Calculations on the reaction AlCpCl2* → AlCl2* + (Cp)* on Al/Rh-terminated RhAl(110) with harmonic transition-state theory on optB88-vdW//rev-vdW-DF2 (remark: the same calculation in rev-vdW-DF2 missed its lab check on barriers) yield a log10 of the forward rate constant in s⁻¹ (200 °C) of 10.8, a log10 of the forward rate constant in s⁻¹ (300 °C) of 11.2, a log10 of the forward rate constant in s⁻¹ (400 °C) of 11.5, a log10 of the backward rate constant in s⁻¹ (300 °C, per site at unit coverages) of 9.7 and a log10 of the reaction probability per collision from the gas (300 °C) of 0.0. Calculations on the reaction CH2NH2* → CHNH2* + H* on Si-terminated tetragonal WSi2(112) with harmonic transition-state theory on rev-vdW-DF2 (remark: this method missed its lab check on barriers; the barrier may be too low, as DFT didn't follow the whole path) yield a log10 of the forward rate constant in s⁻¹ (200 °C) of 2.2, a log10 of the forward rate constant in s⁻¹ (300 °C) of 4.1 and a log10 of the forward rate constant in s⁻¹ (400 °C) of 5.5. Calculations on the reaction CH3C(O)O* + O* → CH2C(O)O* + OH* on Rh(211) with harmonic transition-state theory on rev-vdW-DF2 (remark: this method missed its lab check on barriers) yield a log10 of the forward rate constant in s⁻¹ (200 °C, per site at unit coverages) of -3.1, a log10 of the forward rate constant in s⁻¹ (300 °C, per site at unit coverages) of -0.6, a log10 of the forward rate constant in s⁻¹ (400 °C, per site at unit coverages) of 1.3 and a log10 of the backward rate constant in s⁻¹ (300 °C, per site at unit coverages) of 2.2. With harmonic transition-state theory on RPBE//rev-vdW-DF2, we obtain for NH* dissociation to H* and N* on the Mo(111) surface a log10 of the forward rate constant in s⁻¹ (200 °C) of 6.9, a log10 of the forward rate constant in s⁻¹ (300 °C) of 8.0, a log10 of the forward rate constant in s⁻¹ (400 °C) of 8.8 and a log10 of the backward rate constant in s⁻¹ (300 °C, per site at unit coverages) of 3.3. With harmonic transition-state theory on rev-vdW-DF2, we obtain for the reaction Ru(CH3)Cp(CO)2* + H* → Ru(CH3)(CO)2* + CpH* on Ru(0001) (remark: this method missed its lab check on barriers; only an estimate, as no saddle converged) a log10 of the forward rate constant in s⁻¹ (200 °C, per site at unit coverages) of 3.3, a log10 of the forward rate constant in s⁻¹ (300 °C, per site at unit coverages) of 5.1, a log10 of the forward rate constant in s⁻¹ (400 °C, per site at unit coverages) of 6.5 and a log10 of the backward rate constant in s⁻¹ (300 °C, per site at unit coverages) of 2.1. Calculations on the reaction Ru(CH3C(O)CC(CH3)O)(acac)* → Ru(acac)* + CH3C(O)CC(CH3)O* on Ru/Si-terminated CsCl-type RuSi(110) (acac: acetylacetonate) with harmonic transition-state theory on optB88-vdW//rev-vdW-DF2 (remark: the same calculation in rev-vdW-DF2 missed its lab check on barriers; the saddle has no imaginary mode on a rigid slab) yield a log10 of the forward rate constant in s⁻¹ (200 °C) of 2.9, a log10 of the forward rate constant in s⁻¹ (300 °C) of 4.9, a log10 of the forward rate constant in s⁻¹ (400 °C) of 6.2 and a log10 of the backward rate constant in s⁻¹ (300 °C, per site at unit coverages) of 2.2. Calculations on the reaction AlH3(N(CH3)3)* → AlH3* + N(CH3)3* on Al-terminated θ-CuAl2(001) precovered with 21.9 Cu per nm² (1.46 nm² cell) with harmonic transition-state theory on r²SCAN+rVV10//rev-vdW-DF2 (remark: the same calculation in rev-vdW-DF2 missed its lab check on clean surfaces' barriers; the surface itself rearranges; the layer rearranges into a lower form than its reference; an adsorbed state may be short-lived; it may split as it lands; the layer has a lower arrangement that the search missed; the barrier may be far too high, as the path may not begin at the reactant's lowest pose; counts from the reactant's rearranged layer; the top may be too high, as its layer is in a higher form than the reactant's; the layer is metastable; may be too fast, as any rise to the separated fragments isn't counted) yield a log10 of the forward rate constant in s⁻¹ (200 °C) of 6.2, a log10 of the forward rate constant in s⁻¹ (300 °C) of 7.6 and a log10 of the forward rate constant in s⁻¹ (400 °C) of 8.6. Calculations on the reaction Ir(acac)2* → Ir(acac)* + acac* on Al/Ir-terminated IrAl(110) (acac: acetylacetonate) with harmonic transition-state theory on RPBE//rev-vdW-DF2 (remark: DFT didn't follow the whole path) yield a log10 of the forward rate constant in s⁻¹ (200 °C) of -0.3, a log10 of the forward rate constant in s⁻¹ (300 °C) of 2.3, a log10 of the forward rate constant in s⁻¹ (400 °C) of 4.1 and a log10 of the backward rate constant in s⁻¹ (300 °C, per site at unit coverages) of -1.9. Calculations on the reaction TiCl4* → TiCl3* + Cl* on Si-terminated TiSi(210) (axes b < c < a) with harmonic transition-state theory on rev-vdW-DF2 (remark: this method missed its lab check on barriers) yield a log10 of the forward rate constant in s⁻¹ (200 °C) of 9.7, a log10 of the forward rate constant in s⁻¹ (300 °C) of 10.2, a log10 of the forward rate constant in s⁻¹ (400 °C) of 10.6, a log10 of the backward rate constant in s⁻¹ (300 °C, per site at unit coverages) of 8.3 and a log10 of the reaction probability per collision from the gas (300 °C) of 0.0. Calculations on the reaction Ir(MeCp)(chd)* + O* → Ir(cyclo[CH2CHCHCHCHCH])(MeCp)* + OH* on Ir(111) precovered with 7.4 O per nm² (1.61 nm² cell, chd: 1,3-cyclohexadiene) with harmonic transition-state theory on optB88-vdW//rev-vdW-DF2 (remark: the same calculation in rev-vdW-DF2 missed its lab check on clean surfaces' barriers; an adsorbed state may be short-lived; the barrier may be too high, as the path starts above the reactants' lowest state; may be too fast, as any rise to the separated fragments isn't counted) yield a log10 of the forward rate constant in s⁻¹ (200 °C, per site at unit coverages) of 6.2, a log10 of the forward rate constant in s⁻¹ (300 °C, per site at unit coverages) of 7.6 and a log10 of the forward rate constant in s⁻¹ (400 °C, per site at unit coverages) of 8.5. Calculations on the reaction Ti(N(CH3)2)2Cl2* + SiI3* → Ti(N(CH3)2)2Cl* + SiClI3* on Si-terminated C54-TiSi2(111) with harmonic transition-state theory on r²SCAN+rVV10//rev-vdW-DF2 (remark: the same calculation in rev-vdW-DF2 missed its lab check on barriers; a lower path, on which other bonds change too, may exist; further bonds break past the saddle) yield a log10 of the forward rate constant in s⁻¹ (200 °C, per site at unit coverages) of -5.0, a log10 of the forward rate constant in s⁻¹ (300 °C, per site at unit coverages) of -1.8, a log10 of the forward rate constant in s⁻¹ (400 °C, per site at unit coverages) of 0.4 and a log10 of the backward rate constant in s⁻¹ (300 °C, per site at unit coverages) of 10.1. Calculations on the reaction CO2* → CO* + O* on Al/Ni-terminated NiAl(110) precovered with 4.3 CO per nm² (0.94 nm² cell) with harmonic transition-state theory on RPBE//rev-vdW-DF2 (remark: the saddle is mainly another motion than the bond's breaking; the reactant is unbound in this method, so this means little) yield a log10 of the forward rate constant in s⁻¹ (200 °C) of 8.8, a log10 of the forward rate constant in s⁻¹ (300 °C) of 9.5 and a log10 of the forward rate constant in s⁻¹ (400 °C) of 10.0. With harmonic transition-state theory on RPBE//rev-vdW-DF2, we obtain for the elementary step CO2* + * → CO* + O* on Co(0001) a log10 of the forward rate constant in s⁻¹ (200 °C) of 3.1, a log10 of the forward rate constant in s⁻¹ (300 °C) of 4.5, a log10 of the forward rate constant in s⁻¹ (400 °C) of 5.5, a log10 of the backward rate constant in s⁻¹ (300 °C, per site at unit coverages) of 1.6 and a log10 of the reaction probability per collision from the gas (300 °C) of -10.1. Calculations on the reaction CH2CHC* → CHCHC* + H* on Si-terminated tetragonal MoSi2(112) with harmonic transition-state theory on rev-vdW-DF2 (remark: this method missed its lab check on barriers) yield a log10 of the forward rate constant in s⁻¹ (200 °C) of -1.1, a log10 of the forward rate constant in s⁻¹ (300 °C) of 1.4, a log10 of the forward rate constant in s⁻¹ (400 °C) of 3.2 and a log10 of the backward rate constant in s⁻¹ (300 °C, per site at unit coverages) of 1.4. Calculations on SiF2N(CH3)2(ads) → N(CH3)2(ads) + SiF2(ads) on TaSi2(10-12) with Si termination with harmonic transition-state theory on optB88-vdW//rev-vdW-DF2 (remark: the same calculation in rev-vdW-DF2 missed its lab check on barriers) yield a log10 of the forward rate constant in s⁻¹ (200 °C) of 5.8, a log10 of the forward rate constant in s⁻¹ (300 °C) of 7.2, a log10 of the forward rate constant in s⁻¹ (400 °C) of 8.1 and a log10 of the backward rate constant in s⁻¹ (300 °C, per site at unit coverages) of 11.1. With harmonic transition-state theory on RPBE//rev-vdW-DF2, we obtain for Co/Si-terminated CoSi(100): SiCl3OC(CH3)(CHC(CH3)(O))* -> SiCl2OC(CH3)(CHC(CH3)(O))* + Cl* (remark: a lower, chelated state may have been missed) a log10 of the forward rate constant in s⁻¹ (200 °C) of 5.3, a log10 of the forward rate constant in s⁻¹ (300 °C) of 6.6 and a log10 of the forward rate constant in s⁻¹ (400 °C) of 7.5. With harmonic transition-state theory on RPBE//rev-vdW-DF2, we obtain for Al(CH3CH(CH2)CH3)2Cl* → Al(CH3CH(CH2)CH3)Cl* + CH3CH(CH2)CH3* on the Al/Sc-terminated Al3Sc(111) surface a log10 of the forward rate constant in s⁻¹ (200 °C) of 5.5, a log10 of the forward rate constant in s⁻¹ (300 °C) of 6.8, a log10 of the forward rate constant in s⁻¹ (400 °C) of 7.7, a log10 of the backward rate constant in s⁻¹ (300 °C, per site at unit coverages) of 5.9 and a log10 of the reaction probability per collision from the gas (300 °C) of -9.9. With harmonic transition-state theory on r²SCAN+rVV10//rev-vdW-DF2, we obtain for the splitting of surface-bound MoF5 into surface-bound MoF4 and one fluorine adatom on the (001) face of beta-Mo2N terminated by molybdenum and nitrogen (remark: the same calculation in rev-vdW-DF2 missed its lab check on barriers; may include the slab's own magnetism; it probably has a faster way to split) a log10 of the forward rate constant in s⁻¹ (200 °C) of 2.5, a log10 of the forward rate constant in s⁻¹ (300 °C) of 4.4, a log10 of the forward rate constant in s⁻¹ (400 °C) of 5.7, a log10 of the backward rate constant in s⁻¹ (300 °C, per site at unit coverages) of 1.1 and a log10 of the reaction probability per collision from the gas (300 °C) of 0.0. Calculations on *CO2 → *CO + *O on Mo5Si3(110) (Si-terminated) with harmonic transition-state theory on rev-vdW-DF2 (remark: this method missed its lab check on barriers) yield a log10 of the forward rate constant in s⁻¹ (200 °C) of 8.2, a log10 of the forward rate constant in s⁻¹ (300 °C) of 9.2, a log10 of the forward rate constant in s⁻¹ (400 °C) of 9.8, a log10 of the backward rate constant in s⁻¹ (300 °C, per site at unit coverages) of -4.1 and a log10 of the reaction probability per collision from the gas (300 °C) of -1.8. With harmonic transition-state theory on optB88-vdW//rev-vdW-DF2, we obtain for *COOH → *CO2 + *H on Mo3Si(110) (Si-terminated) (remark: the same calculation in rev-vdW-DF2 missed its lab check on barriers) a log10 of the forward rate constant in s⁻¹ (200 °C) of 4.4, a log10 of the forward rate constant in s⁻¹ (300 °C) of 5.8, a log10 of the forward rate constant in s⁻¹ (400 °C) of 6.8 and a log10 of the backward rate constant in s⁻¹ (300 °C, per site at unit coverages) of 6.1. Calculations on breakdown of CH3C(CH)N already adsorbed on nickel (111) into CH3CN* and CH* with harmonic transition-state theory on RPBE//rev-vdW-DF2 yield a log10 of the forward rate constant in s⁻¹ (200 °C) of 3.8, a log10 of the forward rate constant in s⁻¹ (300 °C) of 5.5, a log10 of the forward rate constant in s⁻¹ (400 °C) of 6.7 and a log10 of the backward rate constant in s⁻¹ (300 °C, per site at unit coverages) of 3.7. With harmonic transition-state theory on RPBE//rev-vdW-DF2, we obtain for the splitting of surface-bound Ir(CH2CCH2) into one iridium adatom and adsorbed CH2CCH2 on the silicon-terminated (011) face of IrSi (unit-cell edges b < a < c) (remark: DFT didn't follow the whole path) a log10 of the forward rate constant in s⁻¹ (200 °C) of 2.1, a log10 of the forward rate constant in s⁻¹ (300 °C) of 4.0, a log10 of the forward rate constant in s⁻¹ (400 °C) of 5.3 and a log10 of the backward rate constant in s⁻¹ (300 °C, per site at unit coverages) of 9.8. With harmonic transition-state theory on r²SCAN+rVV10//rev-vdW-DF2, we obtain for the reaction CH3CH(CH3)NC(CH2)NCH(CH3)CH3* → CH3CH(CH3)NCCH2* + CH3CH(CH3)N* on Si-terminated CoSi2(111) (remark: the same calculation in rev-vdW-DF2 missed its lab check on barriers) a log10 of the forward rate constant in s⁻¹ (200 °C) of 4.9, a log10 of the forward rate constant in s⁻¹ (300 °C) of 6.5, a log10 of the forward rate constant in s⁻¹ (400 °C) of 7.6 and a log10 of the backward rate constant in s⁻¹ (300 °C, per site at unit coverages) of 3.1. With harmonic transition-state theory on optB88-vdW//rev-vdW-DF2, we obtain for the surface reaction CH3N(C)CH2CH_ads → CH3N(C)CH2C_ads + H_ads on CoAl(110), Al/Co termination (remark: the same calculation in rev-vdW-DF2 missed its lab check on barriers; the program warned about an electronic state) a log10 of the forward rate constant in s⁻¹ (200 °C) of 12.5, a log10 of the forward rate constant in s⁻¹ (300 °C) of 12.7, a log10 of the forward rate constant in s⁻¹ (400 °C) of 12.8 and a log10 of the backward rate constant in s⁻¹ (300 °C, per site at unit coverages) of 6.4.